First-principles data

| formula | case | functional | remark | kinetic energy of the slab (at 361.9 fs) [eV] |
|---|---|---|---|---|
| bare TiN(100) | one impact of a neutral 50 eV Ar atom, incident along the normal, on a line that passes 1.08 Å from N at the top and 1.12 Å from Ti 0.2 Å below the top, slab at 0 K, depths below the host's highest atom, negative above it | r2SCAN molecular dynamics | one trajectory, not a mean | 9.66 |